{"formula": "MnNb2O6", "sg": "No. 60", "xc": "r²SCAN+U", "maximum spin moment within an atomic sphere [Bohr magnetons]": 4.21, "energy of the lowest competing magnetic order relative to the lowest altermagnetic order [meV per magnetic atom]": -1.0}